Simulation summary

Formula & Space group & Theory & Result \\
\hline
(001)-oriented ZrIn$_{3}$Sc$_{2}$CuNa$_{4}$S$_{12}$ surface & P2/m, No. 10 & the study of adsorption in HSE06+D4 (starting from r2SCAN+rVV10's structures) & E$_{ads}$ of CO (HSE06+D4) -0.11 eV \\
BaSmPt4 & F-43m & r2SCAN & average volume per atom 20.1 Å^3/atom \\